DFT results

Within r²SCAN, Sr2FeH6 (space group No. 225) is found to have a density-of-states mass of conduction electrons of 2.7 m_e, a NC (300 K) of 1.1e+20 cm^-3, an energy separation to the next conduction band of 1.34 eV, a mh of 26 m_e, a mdh* of 39 m_e and an effective density of states in the valence band at 300 K of 6.2e+21 cm^-3. Within r²SCAN, ThAgPO (space group No. 129) is found to have a density-of-states mass of conduction electrons of 0.25 m_e, a NC (300 K) of 3.2e+18 cm^-3, an energy separation to the next conduction band of 0.75 eV, a mh of 0.26 m_e, a mdh* of 0.54 m_e and an effective density of states in the valence band at 300 K of 9.9e+18 cm^-3. Within r²SCAN, Ra3MgNb2O9 (space group No. 164) is found to have a first-neighbor distance r(Nb–O) of 1.93 angstrom, a first-neighbor distance r(Mg–O) of 2.17 angstrom and a first-neighbor distance r(Ra–O) of 2.92 angstrom. InGa (space group C2/m) was studied in r²SCAN, where its interband imaginary permittivity ε″ at 3 eV equals 8.4 and its interband imaginary permittivity ε″ at 5 eV equals 2.0.